Formula & Space group & Case & Functional & Remark & Result \\
\hline
α-Ga2O3 (R-3c) with F on 1.04% of the O sites (6.5×10²⁰ cm⁻³) & - & periodic array of neutral dopants, at the undoped r2SCAN lattice, no spin-orbit coupling & LAK on r2SCAN geometries & not checked against measurements & EF − EC (undoped host with the same number of electrons in jellium) 0.865 eV \\
short-circuited Mo(110)/Hf₀.₅Zr₀.₅O₂(001)/Mo(110) capacitor with a polar Pca2_1 film & - & 8 cation planes thick, ordered alloy, bcc Mo strained to the oxide's in-plane lattice, abrupt single-domain model, P relative to fluorite (cubic), top Mo electrode with its interface plane replaced by Ru, P toward the top interface & TASK on r2SCAN+rVV10 geometries & the same calculation in HSE06 missed its lab check; an electrode reconstructed & Φn (P pointing away from the interface) 2.06 eV; n-type Schottky barrier with polarisation pointing towards the interface 2.99 eV; hole barrier height for polarization directed away from the interface 3.31 eV; hole barrier Φh at the interface with positive bound polarization charge 2.37 eV \\
amorphous oxide of Ga and Zn in the atomic ratio 1:1 & - & O atom (bonded to 2 Ga and 1 Zn; 3.55 Å from the defect) at interstitial H (charge -1; as a hydroxyl; nearest metals Ga at 2.4 Å, Ga at 2.6 Å, Zn at 2.7 Å, Ga at 2.8 Å and Ga at 2.8 Å) & r2SCAN meta-GGA & not checked against measurements; a learned potential made the glass; metals trap two of the electrons; without the cell's charged background, about 0.2 eV higher per unit of positive charge; with the core hole its sign may differ & initial-state chemical shift of the O 1s binding energy from its mean in the defect-free film 0.56 eV; initial-state O 1s core-level binding energy shift relative to the same atom in the defect-free structure 0.18 eV \\
α-cristobalite SiO2(101) with 4.9 single silanols per nm² & - & band of the umbrella of CH3 bonded to C (mixed with the bend of CH bonded to two C and O; 5 modes per cell) at the reacting site after the step O-SiMe3* + [AlMe2(OiPr)]2 → O-Al2Me3(OiPr)2* + SiMe4 (earlier: SiMe3(NMe2) binds at O-H and loses NMe2 as HNMe2), 1.6 nm² cell & DFT (PBEsol) & such values missed their lab check in r2SCAN+rVV10; the product may have lower forms & intensity-weighted mean harmonic frequency 1339 1/cm \\
tetragonal TiTaN₂ & I4₁/amd & Sn(Ta), atomically ordered alloy & RPBE on r2SCAN geometries & not checked against measurements & solution energy of Sn relative to bulk Sn and bulk Ta 4.81 eV \\
wurtzite GaN & P63mc & B on Ga's site next to Mn on Ga's site, charge +2, spin 1, about Cs symmetry, nucleus: N with 1 Mn at 1.69 Å and 2 Ga at 2.00 Å, 1.69 Å from the atom with the most spin & PBEsol on HSE06 geometries & - & ¹⁴N isotropic hyperfine coupling constant -1.32 MHz; dipolar hyperfine coupling T of ¹⁴N (A∥ = A_iso + 2T) -1.43 MHz; quadrupolar coupling constant CQ for nitrogen-14 0.41 MHz; Voronoi spin population of the atom 0.042 electrons \\
InP & - & In(P), charge +2, spin 1, about C3v symmetry, nucleus: In with 4 P at 2.55 to 2.59 Å, 6.3 Å from the atom with the most spin, mean of 3 alike & DD-PBE0 on HSE06 geometries & the ground state is unsure & Voronoi spin population of the atom 0.011 electrons \\
pristine Al(111) slab & - & band of the C-O stretch of CO bonded to Ru (mixed with the C-O stretch of CO bonded to Al; the higher in wavenumber of 2 such; one mode per cell) at the reacting site after the step Ru(dmbd)(CO)3 → Ru(dmbd)(CO)2* + CO* (dmbd = 2,3-dimethylbutadiene), 1.1 nm² surface cell & rev-vdW-DF2 & the product may have lower forms & average bond length for the stretching mode 1.166 Å \\
single O adatom on a MoTe₂ monolayer & - & - & DFT (PBEsol) & the same calculation in r2SCAN+rVV10 missed its lab check on barriers & Ea for hopping along the fast-diffusion direction 0.801 eV \\
the aqueous cleavage of the Ge-O bond of Ge(OH)-OGeOH (a cluster model of GeO) by acid hydrolysis with H3O⁺ & - & 3 further explicit waters, etchant at 1 mol/L, associative path & LC-ωPBE-D3(BJ)/SMD//B3LYP-D4 & this method missed its lab check & Δ‡G at 25 °C (greatest increase from the reactants or any preceding local minimum) 32.0 kJ/mol; log10 of the reaction rate per bond in 1/s from the Eyring equation at 25 °C with 1 M etchant 7.2 \\
amorphous indium gallium zinc oxide with an atomic ratio of In:Ga:Zn = 3:2:1 & - & Ga atom (bonded to 4 O; to 5 O without the defect; 3.70 Å from the defect) at an O vacancy (charge +2; the missing O was bonded to 3 In; nearest metals In at 2.0 Å, In at 2.3 Å, In at 2.4 Å, Ga at 3.1 Å and Ga at 3.4 Å) & LAK on r2SCAN geometries & such values missed their lab check; a learned potential made the glass & nuclear quadrupole coupling constant C_Q of ⁷¹Ga 19.9 MHz \\
the reaction HfCp2N* → HfCpN* + (Cp)* on Hf/N-terminated HfN(100) & - & - & rev-vdW-DF2 & - & dTS(Hf-C), breaking bond 3.08 Å; absolute value of the transition-state imaginary frequency, frozen slab 92 1/cm; net QTAIM charge on the adsorbate in the transition state -1.24 e; ZPE correction to the forward barrier 0.02 eV \\
hydroxylated monoclinic HfO2(-111), with 2.3 terminal OH and 2.3 bridging OH per nm² & - & reaction O-H* + GeI4 → O-GeI3* + HI (first ligand exchange), 1.31 nm² cell & HSE06-D3(BJ)//r2SCAN+rVV10 & not checked against measurements & E(pre-reaction complex) − E(surface) − E(gas-phase reactant) -1.43 eV; E_rxn (non-interacting reactants to non-interacting products) -0.63 eV; ΔE from infinitely separated reactants to infinitely separated products for the best of the sites tested -0.87 eV; net energy change for adsorption plus surface reaction, starting from separated reactants and excluding product desorption -1.40 eV; ΔE for desorption of the volatile product 0.78 eV \\
the reaction Ni(CH2CHCH2)(Cp)* → Ni(CH2CHCH)(Cp)* + H* on Si-terminated NiSi2(111) precovered with 7.8 Cl per nm² & - & 1.15 nm² cell & rev-vdW-DF2 & the surface itself rearranges; the layer rearranges into a higher form than its reference, and a lower one may exist & dTS(C-H), breaking bond 1.46 Å; absolute value of the transition-state imaginary frequency, frozen slab 773 1/cm; net QTAIM charge on the adsorbate in the transition state -0.31 e; ZPE correction to the forward barrier -0.18 eV \\
wurtzite AlN & P63mc & Ge on Al's site next to interstitial H, charge +1, spin 1/2, about Cs symmetry, nucleus: H with 3 Al at 1.93 to 1.99 Å and 3 N at 2.10 to 2.16 Å, part of the defect and with the most spin & PBEsol on HSE06 geometries & this charge is never the stable one & A_iso(¹H) 1013 MHz; electron–nuclear dipolar coupling A_dip of ¹H (A∥ = A_iso + 2A_dip) -0.86 MHz; Voronoi spin population of the atom 0.489 electrons \\
an α-In2Se3-type monolayer of AlGaSe3 (Se-Al-Se-Ga-Se from the bottom) & - & the polar form is the one with its fourfold metal below, uniform polarization reversal at fixed lattice, starting with the fourfold metal below and sixfold above, s is the path length over all atoms & r2SCAN+rVV10 & not checked against measurements & Δz of the middle anion above the metals' average at s = 0.35 Å 0.32 Å; Δz of the middle anion above the metals' average at s = 0.68 Å 0.29 Å; Δz of the middle anion above the metals' average at s = 1.02 Å 0.24 Å; Δz of the middle anion above the metals' average at s = 1.35 Å 0.17 Å; Δz of the middle anion above the metals' average at s = 1.69 Å 0.10 Å; Δz of the middle anion above the metals' average at s = 2.11 Å 0.02 Å \\